DFT results

formula  space group  system  functional  remark  result
HfZrS4  P-3m1  neutral O interstitial, under +1.5% of biaxial strain in the (0001) plane, 24-atom cell, from the pure elements  LDA  doubtful: it includes the strain energy of another functional's geometry  formation energy -1.90 eV
LiCaSb  P4/nmm  Bi substituting for Sb, under +1% of biaxial strain in the (001) plane (on the ordered crystal's own axes), 1 in 8  r2SCAN+D4  doubtful: it includes the strain energy of another functional's geometry  substitution energy 0.49 eV